Calculated properties

1. Fe4Co (space group C2/m), (100) surface, 10.4 Å film: r2SCAN (remark: doubtful) density of states within about 0.2 eV of the Fermi level 1.747 states/eV per atom
2. In2Ga5P7 (space group Imm2), Hf substituting for In, 1 in 4: r2SCAN (remark: doubtful: it includes the strain energy of another functional's geometry) substitution energy 0.18 eV
3. WRuSi (space group P-62m, no. 189): PBE lattice constant a 6.176 Å, lattice constant c 3.867 Å, density 12.21 g/cm³, mean distance to the nearest neighbour 2.450 Å, mean distance from Si to its 3 nearest neighbours 2.393 Å
4. CaMg (space group Cmmm, no. 65), (100)-oriented surface, t_film = 5.9 Å: PBE density of states within about 0.2 eV of the Fermi level 1.068 states/eV per atom